Simulation summary

The band of the bend of OH bonded to Si (the lower in wavenumber of 2 such; 3 modes per cell) at the reacting site after the step O-H* + SiPh(OMe)3 → O-SiPh(OMe)2* + MeOH on hydroxylated (101) face of α-cristobalite SiO₂ with 4.9 OH nm⁻² present as single silanols (1.6 nm² cell) was studied in rev-vdW-DF2 (remark: not checked against measurements; the product may have lower forms), where its infrared intensity (per cell, field normal to the surface) equals 160 km/mol.
The band of the rock of SiH2 bonded to Cl and Si (mixed with the motion of the slab's own bonds; Si-Cl stretch of Cl bonded to Si; one mode per cell) at the reacting site after the step SiH2Cl2(g) → SiH2Cl* + Cl* (at two bonded surface atoms (bare Si and bare Si)) on otherwise hydrogen-terminated Si(110) surface (1.3 nm² cell) was studied in DFT-PBEsol (remark: not checked against measurements; the product may have lower forms; rough, from few k-points), where its infrared intensity (per cell, summed over both in-plane directions) equals 5.1 km/mol.